{"formula": "stibnite (antimony sulfide)", "case": "scheme: MBD-FI, parts: chains", "xc": "HSE06 without dispersion (on r2SCAN+rVV10's structures)", "interchain binding energy (HSE06, no dispersion correction) [meV/Å]": 121}